Calculated properties

CrCo3 [Pm-3m], (111) surface, 8.0 Å film by PET-OMat-S (machine-learned potential) => surface energy per unit area 2.49 J/m2